r2SCAN+rVV10 predicts that KCaI3 (space group R3c) has a density of 3.57 g/cm³ and a cohesive energy of 3.26 eV/atom. When KCaI3 (Cmcm) is measured, the density is 3.81 g/cm³.
r2SCAN gives cubic LiPtSn intermetallic (space group F4̄3m, cubic) a density of 9.11 g/cm³, an energy above competing phases of 82 meV/atom, a cohesive energy of 4.09 eV/atom and a states at Fermi level of 0.44 per eV per atom.
r2SCAN gives tetragonal magnesium molybdate (space group I4₁/amd, tetragonal) a density of 4.08 g/cm³ and a cohesive energy of 5.52 eV/atom.
r2SCAN predicts that monoclinic BiAuO₂ (bismuth gold oxide) (space group C2/c, monoclinic) has a density of 9.51 g/cm³ and a cohesive energy of 3.62 eV/atom.
r2SCAN+rVV10 gives vacancy-ordered double perovskite potassium hexachloropalladate(IV) a density of 2.97 g/cm³, an energy above competing phases of -117 meV/atom and a cohesive energy of 3.04 eV/atom.
r2SCAN gives orthorhombic PtBeZn intermetallic (space group Cmcm, orthorhombic) a density of 12.23 g/cm³, a cohesive energy of 4.18 eV/atom and a states at Fermi level of 0.224 per eV per atom.
r2SCAN predicts that rhombohedral RaNbO₃ (radium niobium oxide) (space group R3̄m, rhombohedral) has a density of 7.93 g/cm³, a cohesive energy of 6.23 eV/atom and a states at Fermi level of 0.157 per eV per atom.
r2SCAN+D3 gives cubic Sr₂OsH₆ (strontium osmium hydride) (space group Fm3̄m, cubic) a density of 5.69 g/cm³ and an energy above competing phases of -244 meV/atom.
r2SCAN+rVV10 gives Sc2BCl2 (space group P-3m1) a density of 2.99 g/cm³, a cohesive energy of 5.04 eV/atom and a states at Fermi level of 0.303 per eV per atom.
r2SCAN predicts that monoclinic Sb₂Se₂S (space group P2₁/m, monoclinic) has a density of 5.12 g/cm³, an energy above competing phases of 28 meV/atom and a cohesive energy of 2.88 eV/atom.
r2SCAN predicts that orthorhombic MgAlGe (magnesium aluminum germanide) (space group Pnma, orthorhombic) (treated as non-magnetic) has a density of 3.73 g/cm³, a cohesive energy of 3.14 eV/atom and a states at Fermi level of 0.237 per eV per atom.
r2SCAN+D4 predicts that orthorhombic bismuth chloride (space group Pnma, orthorhombic) has a density of 4.92 g/cm³. Experimentally, BiCl3 (phase not stated) has a density of 4.7 g/cm³ (298 K).
r2SCAN predicts that hexagonal LuRh₃B₂ (lutetium rhodium boride) (space group P6/mmm, hexagonal) has a density of 10.85 g/cm³, an energy above competing phases of 1 meV/atom, a cohesive energy of 6.24 eV/atom and a states at Fermi level of 0.35 per eV per atom.
r2SCAN gives hexagonal YNi₃H (yttrium nickel hydride) (space group P6₃/mmc, hexagonal) a density of 7.55 g/cm³, a cohesive energy of 4.37 eV/atom and a states at Fermi level of 0.204 per eV per atom.
PBEsol predicts that monoclinic LuRuIr₂B₄ (lutetium ruthenium iridium boride) (space group P2₁/m, monoclinic) has a density of 13.58 g/cm³ and a states at Fermi level of 0.21 per eV per atom.
r2SCAN+rVV10 predicts that monoclinic MnBiSe₂I (space group C2/m, monoclinic) has a density of 6.66 g/cm³, an energy above competing phases of 4 meV/atom and a cohesive energy of 3.24 eV/atom.